crystal  space group  theory  shear modulus [GPa]  Young's modulus [GPa]
CrIn31P32  Cmm2  r²SCAN+rVV10  27  71
Ir1 La3 Rh1  No. 12  r2SCAN meta-GGA  18  48